Zn2BeSeTeS (space group Cm) by DSH → calculated band gap 2.80 eV
ZrNi4Ag (space group F-43m) by DFT (LDA) → volume 12.3 Å³/atom